First-principles data

| Crystal | Symmetry | Case | Theory | Remark | Result |
|---|---|---|---|---|---|
| IrCoSi4 | R-3m | - | DFT-PBEsol | - | DOS within ~0.4 eV of E_F 0.346 states/eV per atom |
| tetragonal FePdMn₂N | P4/mmm | - | rSCAN | - | DOS within ~0.2 eV of E_F 0.267 states/eV per atom; spin polarisation near the Fermi level -33.85 %; maximum spin magnetic moment on a single atom 3.608 μ_B |
| Lu2SeO5 | Aem2 | - | rVV10 | - | average volume per atom 14.1 Å^3/atom |
| orthorhombic HfSiO₄ (hafnium silicate) | Cmmm | +2.4% (010) biaxial strain | DFT-PBEsol | doubtful: two programs disagree under PBEsol | E_strain 25.88 meV per atom |
| tetragonal Pb₂HgSTe₂ | I4/mmm | - | revTPSS | - | DOS within ~0.2 eV of E_F 0.064 states/eV per atom |
| orthorhombic Ta₅Ga₆ | Cmmm | at a pressure of 5 GPa | DFT-r2SCAN | - | average volume per atom 15.7 Å^3/atom |
| monoclinic AgAuCl₄ (silver tetrachloroaurate) | C2/m | uniaxial ε_[001] = +4.5%, ε_⊥ = 0 | HSE06+D3 | - | mean nearest-neighbor separation 2.349 Å; shortest bond length from Ag to its first coordination sphere 2.652 Å; longest Ag–X distance (X = first-shell neighbor) 2.715 Å |
| rhombohedral Zr₄C₂SO | R3̄m | - | SevenNet-l3i5 (machine-learned potential) | - | bulk modulus B_0 196 GPa |